Calculated properties

alpha-cristobalite SiO2 (101) surface carrying 4.9 × 10¹⁴ single silanols/cm², band of the bend of CH bonded to two C and Mg (the 4th highest in wavenumber of 4 such; 3 modes per cell) at the reacting site after the step O-SiMe3* + MgCp2 → O-Mg(C5H5)* + Si(C5H5)Me3 (earlier: SiMe3(NMe2) binds at O-H and loses NMe2 as HNMe2), slab model with a cell area of 1.6 nm²; PBEsol (remark: not checked against measurements; the product may have lower forms); infrared intensity I_⊥ (per cell, field perpendicular to the surface plane) 200 km/mol